DFT results

BLYP predicts that PtPd4Mn in C2/m (remark: not the ground state; doubtful: it includes the strain energy of another functional's geometry) has a ΔHf of -0.1 eV per atom.
PBEsol+DMFT gives NiPt3Fe4 in P4/mmm a largest persistent d-electron local moment in the paramagnet of 2.487 Bohr magnetons and a highest instantaneous on-site magnetic moment of the d electrons of 2.755 Bohr magnetons.